Simulation summary

CH<sub>3</sub>CH<sub>2</sub>I* on dmbd-precovered Ru(0001) (1.3 dmbd/nm²) (1.59 nm² cell, dmbd: 2,3-dimethylbutadiene) was studied in rev-vdW-DF2, where its shortest bond from adsorbate I to surface Ru equals 2.68 Å, its longest C-H bond length within the adsorbate equals 1.11 Å, its C-C bond length within the adsorbate equals 1.50 Å and its C-I bond length within the adsorbate equals 2.30 Å.